Relaxed structures from a DFT study of In on Hf's site near the interface of amorphous HfO2 on amorphous In2O3

They can include metastable forms and reference structures, such as a clean host or a free molecule. Learned potentials proposed many of the starting structures, and made any amorphous part.

A periodic cell (Hf39In53O158, net moment 1 μB), relaxed in HSE06:
250
Lattice="11 0 0 0 11 0 0 0 26.2338" pbc="T T T"
O 10.881 9.507 0.048
Hf 5.487 5.573 0.308
O 9.504 7.193 0.319
Hf 7.703 8.146 0.252
O 5.799 9.496 0.281
O 10.963 4.543 0.42
O 3.79 6.515 0.542
In 9.823 0.24 0.627
O 1.057 0.861 0.566
O 7.738 0.85 0.729
In 1.732 5.702 0.697
O 2.7 3.693 0.996
O 2.76 9.729 1.128
In 5.731 0.384 1.389
In 0.757 2.893 1.401
In 4.266 8.342 1.419
O 3.784 1.313 1.605
O 6.427 7.206 1.629
O 8.64 9.348 1.714
O 9.903 1.962 1.899
In 10.697 8.369 1.945
In 7.955 2.882 2.021
O 5.539 4.675 2.082
O 1.471 7.295 2.126
In 2.119 0.186 2.467
O 6.119 2.074 2.605
In 4.198 3.121 2.684
O 1.015 4.8 2.881
O 8.282 4.757 2.946
O 0.209 10.206 3.107
O 5.644 10.253 3.235
O 1.357 1.983 3.283
In 6.561 5.936 3.412
O 4.182 7.62 3.395
In 7.465 9.244 3.376
In 10.151 5.343 3.601
In 2.343 6.506 3.823
O 10.038 7.443 3.755
In 10.285 1.455 3.925
O 8.255 2.05 4.085
O 3.482 4.554 4.166
In 6.344 1.01 4.542
O 7.193 7.582 4.457
O 2.676 10.602 4.507
O 4.363 2.061 4.627
In 1.574 3.644 4.646
O 10.438 3.447 4.736
In 4.208 9.099 4.874
O 7.89 10.489 4.96
In 0.804 9.64 5.078
O 2.228 8.086 5.332
O 6.419 5.038 5.385
In 8.322 3.585 5.542
O 1.278 5.611 5.574
In 8.969 7.518 5.629
O 10.692 0.493 5.698
O 9.238 5.49 5.67
In 4.793 3.773 5.794
In 3.212 0.926 6.109
O 5.1 10.741 6.14
O 6.693 2.421 6.196
O 1.815 2.567 6.409
O 10.356 8.905 6.463
O 4.648 7.96 6.626
In 8.996 10.553 6.676
In 10.764 4.959 7.022
In 2.618 6.741 7.006
In 6.032 6.367 7.12
O 4.188 5.25 7.216
O 7.61 7.875 7.165
O 4.219 2.389 7.429
O 9.643 3.12 7.418
In 0.342 1.584 7.53
O 1.902 10.915 7.553
In 6.002 1.372 7.812
In 5.745 9.354 7.853
O 1.57 5.013 8.137
O 7.416 10.776 8.081
O 10.074 6.434 8.338
O 10.145 0.094 8.393
In 2.957 3.6 8.539
O 7.278 5.157 8.58
O 1.659 7.671 8.566
In 0.359 9.251 8.589
O 4.724 10.964 8.938
In 8.268 7.173 9.08
O 5.967 7.679 9.081
In 8.704 3.481 9.342
O 1.525 2.141 9.35
In 2.678 0.314 9.542
O 6.625 2.391 9.532
In 0.693 6.028 9.732
O 9.559 8.865 9.707
O 10.469 4.301 9.971
In 8.659 10.799 10.017
In 6.024 4.472 10.126
O 4.039 4.15 10.173
O 1.399 9.946 10.374
O 9.3 1.793 10.618
In 5.624 0.834 10.762
O 6.646 10.002 10.843
In 0.392 2.871 11.111
In 5.65 7.997 11.123
O 7.92 7.308 11.169
O 3.555 7.452 11.237
O 3.659 1.039 11.262
O 7.799 4.24 11.292
O 0.422 7.14 11.441
O 1.654 4.774 11.518
O 5.705 5.903 11.633
In 9.678 8.261 11.84
In 1.956 8.589 11.838
In 3.642 5.419 11.935
O 8.984 10.262 12.096
O 6.699 1.243 12.44
In 8.302 2.584 12.431
In 7.628 5.865 12.687
O 1.109 1.724 12.76
In 3.161 2.124 12.945
O 10.222 3.676 12.861
In 0.225 5.511 12.975
O 4.418 3.696 13.104
In 7.089 10.306 13.13
O 5.824 8.663 13.177
O 0.252 9.034 13.266
O 9.469 6.761 13.414
O 3.111 9.027 13.54
In 10.229 10.768 13.691
O 9.29 1.567 14.011
O 3.845 6.13 14.078
O 7.231 3.414 14.21
O 1.491 4.081 14.285
O 6.527 5.971 14.422
O 3.706 0.933 14.548
Hf 0.164 2.651 14.551
Hf 4.475 8.05 14.648
O 0.823 6.504 14.744
O 8.902 9.342 14.664
Hf 5.418 4.214 14.802
In 2.241 10.412 14.768
O 6.943 0.301 15.092
O 0.55 0.56 15.141
Hf 10.437 7.923 15.212
Hf 2.438 5.503 15.509
Hf 7.976 2.139 15.637
O 6.366 8.571 15.577
O 9.687 3.522 15.699
O 1.148 8.919 15.788
O 3.587 3.828 15.904
O 3.865 9.716 16.073
Hf 4.939 0.611 16.193
O 5.896 2.531 16.236
O 9.297 6.388 16.249
In 7.189 6.721 16.303
O 3.397 7.195 16.316
Hf 8.06 9.976 16.475
O 9.211 0.699 16.585
O 0.96 2.469 16.58
O 5.739 5.228 16.665
O 9.846 8.953 16.994
Hf 9.371 4.67 17.317
Hf 0.138 0.842 17.417
O 1.821 5.063 17.399
Hf 2.359 8.576 17.355
O 8.028 3.129 17.498
O 6.31 10.835 17.483
O 3.601 1.096 17.586
Hf 2.61 3.128 17.637
O 7.274 8.39 17.571
Hf 6.267 3.936 18.021
O 1.355 10.347 18.038
O 0.823 7.462 18.136
O 7.681 5.522 18.319
O 4.434 3.347 18.572
O 10.657 4.441 18.77
O 8.525 10.182 18.846
O 10.082 1.551 19.032
O 1.512 1.69 18.954
Hf 10.203 8.612 18.983
Hf 6.541 9.702 19.12
O 3.238 9.053 19.192
Hf 1.277 5.808 19.342
Hf 2.92 0.157 19.413
O 2.163 3.887 19.639
O 3.198 6.255 19.641
O 5.844 7.902 19.57
O 9.029 7.285 19.847
O 4.972 10.791 19.903
Hf 0.25 2.936 20.133
O 6.124 4.463 20.101
Hf 7.152 6.4 20.204
Hf 8.959 0.548 20.428
O 10.546 9.991 20.396
Hf 4.11 3.667 20.532
O 7.23 1.797 20.611
O 0.456 7.519 20.6
Hf 4.036 7.67 20.587
O 3.652 1.703 20.829
O 7.188 10.253 21.062
O 0.305 4.943 21.157
O 1.982 10.72 21.247
O 9.618 2.453 21.331
O 8.446 5.154 21.295
Hf 5.65 0.782 21.55
O 5.467 6.594 21.57
Hf 7.455 3.496 21.834
Hf 0.878 9.114 21.838
Hf 9.901 6.56 21.854
O 1.111 2.481 21.994
O 3.209 4.699 21.989
O 7.821 7.577 22.018
O 5.394 2.848 22.149
O 2.772 8.056 22.111
O 9.284 0.132 22.397
O 10.012 8.528 22.688
O 4.281 10.93 22.745
Hf 2.516 1.087 22.818
Hf 8.033 9.554 22.903
Hf 1.328 4.463 22.994
O 6.482 4.767 23.227
O 0.666 6.48 23.159
Hf 10.252 1.771 23.269
Hf 6.494 6.79 23.396
O 6.788 0.298 23.537
O 8.23 2.748 23.494
Hf 4.444 4.402 23.628
O 6.147 8.824 23.636
O 0.84 0.56 23.777
O 3.033 2.817 23.832
O 9.251 6.259 23.927
O 1.145 9.006 23.909
O 10.774 3.643 23.984
O 4.587 6.424 24.071
Hf 2.611 7.289 24.09
O 2.508 5.216 24.467
Hf 5.029 10.301 24.556
Hf 10.451 7.865 24.739
O 8.558 9.004 24.825
O 3.156 0.456 24.876
O 9.395 1.111 25.016
O 3.502 8.931 24.955
Hf 7.463 1.746 25.096
In 9.423 4.686 25.298
O 6.898 6.563 25.439
O 4.976 3.912 25.532
O 5.501 1.141 25.585
O 1.217 7.261 25.628
Hf 1.779 10.152 25.572
In 3.573 2.269 25.888
O 7.901 3.537 26.165

A periodic cell (Hf39In53O158, net moment 1 μB), relaxed in HSE06:
250
Lattice="11 0 0 0 11 0 0 0 26.2338" pbc="T T T"
O 10.881 9.508 0.045
Hf 7.712 8.134 0.249
O 9.513 7.178 0.306
O 5.795 9.473 0.302
O 10.995 4.546 0.414
Hf 5.58 5.524 0.352
O 3.874 6.466 0.516
In 9.822 0.242 0.635
O 1.052 0.86 0.58
In 1.789 5.685 0.601
O 7.734 0.865 0.739
O 2.716 3.686 1.001
O 2.749 9.719 1.123
In 5.731 0.364 1.407
In 0.765 2.906 1.429
In 4.237 8.315 1.376
O 3.785 1.3 1.615
O 6.516 7.134 1.628
O 8.651 9.347 1.7
O 9.908 1.964 1.911
In 10.727 8.339 1.928
In 7.952 2.867 2.043
O 5.574 4.632 2.125
O 1.504 7.241 2.077
In 2.117 0.175 2.469
O 6.121 2.045 2.625
In 4.203 3.098 2.703
O 1.018 4.756 2.897
O 8.302 4.731 2.977
O 0.229 10.165 3.095
O 5.658 10.23 3.249
O 1.36 1.965 3.299
In 6.59 5.92 3.436
O 4.203 7.601 3.353
In 7.49 9.233 3.368
In 10.172 5.328 3.619
O 10.058 7.429 3.744
In 2.362 6.471 3.79
In 10.289 1.452 3.938
O 8.26 2.034 4.097
O 3.49 4.544 4.171
O 7.209 7.58 4.462
O 2.689 10.582 4.503
In 6.349 0.988 4.554
O 4.357 2.051 4.635
In 1.584 3.625 4.662
O 10.445 3.43 4.771
In 4.229 9.081 4.84
O 7.913 10.474 4.951
In 0.819 9.611 5.065
O 2.247 8.054 5.291
O 6.427 5.03 5.397
In 8.324 3.576 5.546
O 1.275 5.596 5.566
In 8.982 7.508 5.631
O 10.708 0.468 5.691
O 9.241 5.482 5.672
In 4.801 3.759 5.801
In 3.218 0.902 6.112
O 5.116 10.738 6.129
O 6.69 2.418 6.192
O 1.823 2.546 6.421
O 10.373 8.886 6.457
O 4.662 7.956 6.596
In 9.009 10.534 6.669
In 10.766 4.935 7.019
In 2.619 6.721 6.98
In 6.03 6.36 7.12
O 4.189 5.241 7.212
O 7.618 7.865 7.167
O 4.223 2.373 7.429
O 9.641 3.101 7.421
In 0.342 1.562 7.526
O 1.902 10.889 7.548
In 6.005 1.354 7.8
In 5.755 9.341 7.838
O 1.573 4.988 8.128
O 7.42 10.765 8.055
O 10.084 6.418 8.331
O 10.148 0.075 8.389
In 2.949 3.57 8.537
O 1.669 7.651 8.541
O 7.281 5.141 8.573
In 0.366 9.229 8.581
O 4.716 10.944 8.915
In 8.275 7.148 9.069
O 5.945 7.655 9.06
O 1.52 2.111 9.348
In 8.706 3.467 9.34
In 2.674 0.281 9.537
O 6.626 2.37 9.522
In 0.71 6.014 9.72
O 9.56 8.85 9.687
O 10.469 4.292 9.971
In 8.649 10.784 10.004
In 6.017 4.447 10.106
O 4.037 4.109 10.169
O 1.4 9.911 10.372
O 9.298 1.777 10.613
In 5.621 0.808 10.736
O 6.663 9.991 10.777
In 0.378 2.842 11.098
O 7.92 7.287 11.149
In 5.615 7.965 11.092
O 3.522 7.399 11.232
O 3.659 0.994 11.255
O 7.791 4.215 11.28
O 0.42 7.124 11.426
O 1.657 4.747 11.502
O 5.698 5.875 11.613
In 9.676 8.255 11.803
In 3.642 5.385 11.934
In 1.955 8.567 11.856
O 8.963 10.245 12.088
O 6.677 1.208 12.429
In 8.273 2.556 12.421
In 7.623 5.847 12.661
O 1.112 1.728 12.752
In 3.167 2.089 12.926
O 10.2 3.658 12.852
In 0.228 5.482 12.938
O 4.4 3.673 13.094
O 5.755 8.658 13.085
In 7.048 10.258 13.089
O 0.207 9.022 13.255
O 9.473 6.745 13.384
O 3.08 9.014 13.562
In 10.164 10.736 13.721
O 9.251 1.55 14.003
O 3.929 6.073 14.137
O 7.187 3.382 14.199
O 1.454 4.095 14.29
O 6.577 5.949 14.412
Hf 0.144 2.644 14.529
O 3.662 0.93 14.563
O 8.81 9.295 14.637
O 0.842 6.53 14.677
Hf 4.525 8.058 14.687
In 2.176 10.395 14.745
Hf 5.392 4.249 14.785
O 6.857 0.284 15.085
O 0.506 0.568 15.127
Hf 10.377 7.84 15.129
Hf 2.429 5.51 15.501
Hf 7.933 2.133 15.626
O 9.661 3.479 15.702
O 6.213 8.525 15.703
O 0.975 8.95 15.804
O 3.568 3.836 15.91
O 3.753 9.752 16.094
Hf 4.886 0.599 16.188
O 9.279 6.343 16.194
O 5.868 2.516 16.259
In 7.157 6.773 16.303
O 3.291 7.234 16.291
Hf 7.941 9.96 16.411
O 9.152 0.64 16.553
O 0.951 2.474 16.569
O 5.727 5.246 16.657
O 9.73 8.89 16.988
Hf 9.348 4.657 17.304
Hf 2.266 8.611 17.326
Hf 0.081 0.884 17.416
O 1.794 5.081 17.39
O 8.002 3.12 17.49
O 6.248 10.72 17.485
O 3.594 1.11 17.618
Hf 2.586 3.152 17.637
O 7.737 8.321 17.71
Hf 6.243 3.942 18.005
O 1.261 10.38 18.033
O 0.741 7.484 18.138
O 7.676 5.515 18.315
O 4.411 3.376 18.571
O 10.637 4.46 18.765
O 8.54 10.282 18.888
O 10.053 1.604 19.036
O 1.491 1.718 18.958
Hf 10.135 8.618 19.022
O 3.17 9.095 19.143
Hf 6.592 9.715 19.164
Hf 1.248 5.838 19.335
Hf 2.898 0.181 19.404
O 5.864 7.891 19.383
O 2.152 3.919 19.642
O 3.163 6.314 19.615
O 9.039 7.265 19.923
O 4.966 10.722 19.95
Hf 0.24 2.968 20.139
O 6.106 4.47 20.103
Hf 7.147 6.398 20.185
O 10.527 9.999 20.416
Hf 8.959 0.592 20.46
Hf 4.1 3.67 20.532
Hf 4.031 7.743 20.503
O 7.215 1.808 20.627
O 0.441 7.537 20.594
O 3.668 1.701 20.806
O 7.19 10.268 21.098
O 0.29 4.959 21.161
O 1.962 10.757 21.249
O 8.427 5.162 21.301
O 9.615 2.48 21.354
O 5.48 6.7 21.482
Hf 5.639 0.784 21.569
Hf 7.432 3.514 21.844
Hf 0.875 9.131 21.821
Hf 9.892 6.566 21.866
O 1.114 2.505 21.996
O 3.205 4.713 21.987
O 7.817 7.599 22.044
O 2.785 8.104 22.049
O 5.374 2.854 22.167
O 9.286 0.156 22.429
O 10.015 8.539 22.695
Hf 2.498 1.102 22.83
O 4.266 10.951 22.765
Hf 8.047 9.569 22.926
Hf 1.327 4.478 22.995
O 0.708 6.513 23.131
O 6.44 4.815 23.185
Hf 10.244 1.801 23.293
Hf 6.436 6.838 23.365
O 8.21 2.791 23.517
O 6.78 0.332 23.555
Hf 4.429 4.415 23.633
O 6.148 8.863 23.649
O 0.83 0.6 23.804
O 3.018 2.834 23.841
O 9.304 6.265 23.938
O 4.529 6.463 23.947
O 1.154 9.043 23.886
O 10.771 3.673 23.988
Hf 2.604 7.32 24.03
O 2.495 5.235 24.491
Hf 5.022 10.321 24.568
Hf 10.463 7.883 24.733
O 8.573 9.023 24.838
O 3.149 0.469 24.889
O 3.503 8.939 24.948
O 9.385 1.155 25.041
Hf 7.449 1.773 25.111
In 9.431 4.712 25.328
O 6.873 6.585 25.396
O 4.997 3.915 25.522
O 5.496 1.143 25.612
O 1.242 7.302 25.609
Hf 1.774 10.156 25.575
In 3.578 2.272 25.897
O 7.872 3.589 26.193

A periodic cell (Hf39In53O158, charge -1), relaxed in HSE06:
250
Lattice="11 0 0 0 11 0 0 0 26.2338" pbc="T T T"
O 10.877 9.502 0.035
Hf 7.718 8.123 0.234
Hf 5.558 5.522 0.342
O 9.519 7.169 0.297
O 5.793 9.467 0.293
O 10.992 4.549 0.408
O 3.861 6.468 0.538
In 9.833 0.237 0.629
O 1.052 0.857 0.576
In 1.787 5.686 0.582
O 7.738 0.852 0.741
O 2.713 3.676 1.002
O 2.742 9.708 1.109
In 5.733 0.358 1.398
In 0.762 2.907 1.429
In 4.242 8.32 1.381
O 3.786 1.29 1.611
O 6.508 7.142 1.631
O 8.65 9.332 1.695
O 9.907 1.961 1.91
In 10.723 8.329 1.913
In 7.95 2.859 2.037
O 5.574 4.63 2.119
O 1.491 7.224 2.082
In 2.11 0.166 2.453
O 6.119 2.039 2.623
In 4.202 3.092 2.696
O 1.011 4.744 2.901
O 8.303 4.726 2.973
O 0.223 10.159 3.09
O 5.658 10.227 3.245
O 1.359 1.956 3.298
In 6.594 5.916 3.429
O 4.195 7.606 3.36
In 7.487 9.222 3.362
In 10.17 5.325 3.625
O 10.052 7.426 3.742
In 2.36 6.465 3.791
In 10.287 1.446 3.936
O 8.256 2.029 4.099
O 3.487 4.538 4.169
O 7.206 7.574 4.464
O 2.682 10.581 4.505
In 6.349 0.981 4.559
O 4.361 2.049 4.638
In 1.578 3.619 4.664
O 10.438 3.422 4.767
In 4.224 9.081 4.851
O 7.914 10.464 4.948
In 0.812 9.606 5.059
O 2.244 8.05 5.296
O 6.432 5.026 5.398
In 8.329 3.571 5.553
O 1.272 5.591 5.571
In 8.981 7.508 5.633
O 10.709 0.469 5.695
O 9.248 5.48 5.682
In 4.804 3.759 5.8
In 3.218 0.902 6.117
O 5.107 10.732 6.131
O 6.694 2.411 6.203
O 1.823 2.545 6.421
O 10.371 8.886 6.455
O 4.662 7.959 6.613
In 9.011 10.534 6.671
In 10.769 4.945 7.044
In 2.62 6.725 6.987
In 6.036 6.362 7.132
O 4.194 5.245 7.206
O 7.623 7.864 7.175
O 4.223 2.381 7.435
O 9.643 3.107 7.426
In 0.349 1.568 7.538
O 1.909 10.901 7.571
In 6.008 1.371 7.83
In 5.754 9.35 7.858
O 7.421 10.775 8.048
O 1.587 5.007 8.138
O 10.092 6.433 8.347
O 10.151 0.08 8.394
O 1.674 7.665 8.546
In 2.965 3.588 8.552
O 7.282 5.149 8.585
In 0.378 9.246 8.606
O 4.724 10.957 8.935
In 8.282 7.161 9.088
O 5.957 7.663 9.078
O 1.533 2.131 9.357
In 8.711 3.482 9.352
In 2.686 0.304 9.561
O 6.623 2.384 9.552
In 0.724 6.033 9.741
O 9.571 8.859 9.701
O 10.492 4.297 9.944
In 8.653 10.793 10.015
In 6.032 4.473 10.145
O 4.047 4.163 10.173
O 1.421 9.925 10.397
O 9.302 1.794 10.615
In 5.637 0.805 10.78
O 6.69 10.002 10.768
In 0.389 2.875 11.116
In 5.647 7.985 11.121
O 7.931 7.291 11.17
O 3.544 7.422 11.231
O 3.673 1.041 11.271
O 7.816 4.252 11.288
O 0.438 7.155 11.445
O 1.658 4.781 11.516
O 5.715 5.894 11.66
In 9.683 8.263 11.832
In 1.985 8.586 11.893
In 3.649 5.416 11.959
O 8.996 10.264 12.087
In 8.284 2.589 12.426
O 6.721 1.202 12.455
In 7.633 5.87 12.727
O 1.11 1.742 12.762
O 10.219 3.686 12.844
In 3.163 2.128 12.956
In 0.225 5.514 12.975
O 4.411 3.701 13.103
O 5.8 8.689 13.103
In 7.111 10.269 13.175
O 0.221 9.038 13.289
O 9.48 6.774 13.416
O 3.142 9.032 13.57
In 10.203 10.788 13.697
O 9.273 1.597 14.006
O 3.939 6.093 14.146
O 7.197 3.478 14.174
O 1.478 4.099 14.298
O 6.577 6.046 14.48
O 3.684 0.964 14.574
Hf 0.151 2.669 14.557
O 8.813 9.365 14.634
O 0.826 6.531 14.716
Hf 4.593 8.087 14.732
Hf 5.394 4.327 14.8
In 2.251 10.408 14.79
O 6.89 0.346 15.118
O 0.535 0.558 15.127
Hf 10.451 7.968 15.176
Hf 2.436 5.545 15.523
Hf 7.942 2.204 15.621
O 9.673 3.604 15.66
O 6.287 8.588 15.73
O 1.177 8.878 15.755
O 3.568 3.868 15.92
O 3.854 9.761 16.094
Hf 4.926 0.621 16.198
O 5.891 2.582 16.255
O 9.336 6.516 16.319
O 3.375 7.226 16.336
In 7.173 6.86 16.428
O 9.144 0.777 16.548
Hf 8.016 10.016 16.473
O 0.909 2.458 16.586
O 5.723 5.298 16.683
O 9.982 9.295 16.888
Hf 9.375 4.725 17.296
Hf 0.09 0.801 17.392
O 1.76 5.094 17.388
Hf 2.289 8.564 17.382
O 8.029 3.189 17.476
O 6.252 10.748 17.493
O 3.645 1.172 17.619
Hf 2.57 3.156 17.635
O 7.792 8.382 17.846
O 1.487 10.436 17.911
Hf 6.241 3.965 17.994
O 0.681 7.522 18.158
O 7.671 5.545 18.309
O 4.392 3.435 18.566
O 10.62 4.453 18.783
Hf 9.886 8.614 18.805
O 8.482 10.392 18.825
O 10.086 1.56 19.038
O 1.5 1.705 18.951
Hf 6.57 9.691 19.139
O 3.179 9.067 19.21
Hf 2.915 0.177 19.373
Hf 1.206 5.845 19.362
O 5.826 7.872 19.447
O 2.129 3.914 19.646
O 3.142 6.286 19.6
O 9.072 7.168 19.925
O 4.962 10.755 19.917
Hf 0.243 2.94 20.129
O 6.119 4.453 20.1
Hf 7.149 6.391 20.188
O 10.482 9.881 20.261
Hf 8.955 0.587 20.434
Hf 4.085 3.68 20.527
Hf 4.02 7.683 20.532
O 7.215 1.794 20.628
O 0.511 7.411 20.678
O 3.658 1.71 20.808
O 7.186 10.245 21.073
O 0.273 4.903 21.194
O 1.922 10.753 21.222
O 9.608 2.457 21.345
O 8.404 5.139 21.326
Hf 5.626 0.779 21.539
O 5.469 6.624 21.519
Hf 0.836 9.094 21.737
Hf 7.42 3.495 21.849
Hf 9.901 6.523 21.846
O 1.098 2.468 22.004
O 3.191 4.711 22
O 7.796 7.594 22.016
O 2.782 8.079 22.07
O 5.366 2.849 22.162
O 9.334 0.1 22.385
O 10.011 8.504 22.659
O 4.267 10.932 22.746
Hf 2.488 1.071 22.814
Hf 8.044 9.543 22.896
Hf 1.319 4.442 23.017
O 6.447 4.773 23.233
O 0.667 6.451 23.207
Hf 10.243 1.768 23.278
Hf 6.457 6.801 23.365
O 6.79 0.303 23.543
O 8.216 2.75 23.508
Hf 4.427 4.397 23.638
O 6.15 8.83 23.649
O 0.837 0.586 23.829
O 3.004 2.816 23.835
O 1.137 9.023 23.842
O 9.251 6.251 23.93
O 10.764 3.63 24.006
O 4.543 6.437 23.985
Hf 2.604 7.306 24.022
O 2.495 5.218 24.512
Hf 5.026 10.302 24.55
Hf 10.466 7.855 24.702
O 8.576 8.993 24.812
O 3.155 0.445 24.88
O 3.499 8.926 24.929
O 9.378 1.103 25.021
Hf 7.453 1.742 25.101
In 9.423 4.697 25.315
O 6.875 6.566 25.411
O 4.978 3.898 25.536
Hf 1.763 10.128 25.538
O 5.498 1.126 25.599
O 1.257 7.334 25.616
In 3.562 2.25 25.891
O 7.883 3.557 26.184
